{"compound": "nickel monosilicide", "space_group": "Pnma, orthorhombic", "system": "N-O pair (N off-centre on a vacant Ni site and O off-centre on a vacant Ni site), MnP-type structure, 96-site supercell, pair separation 4.03 Å (ideal site separation 2.69 Å), no shared host neighbours, N coordinated by 3 Si and 1 Ni, O by 3 Si", "method": "r2SCAN", "shortest oxygen-silicon distance [Å]": 1.73, "displacement of O from the ideal lattice site [Å]": 1.16}
{"compound": "vanadium disilicide", "space_group": "P6_222, hexagonal", "system": "oxygen in an interstitial position (O_i), most stable position, O coordination: 2 Si + 2 V", "method": "r2SCAN", "shortest oxygen-silicon distance [Å]": 1.69, "shortest oxygen-vanadium distance [Å]": 1.96, "shortest distance from O to any Si site of the undistorted host lattice [Å]": 1.34}